B3LYP-D4/C-PCM with no outer waters gives [Au(C2H7NO)(H2O)]⁺ in aqueous solution (linear, singlet, ligand bound by 1 amine N, protonated at alcohol O; ligand, in any protonation state: ethanolamine) an Au–N coordination bond length for the ligand's amine group of 2.050 Å and an Au–O(water) bond distance of 2.098 Å.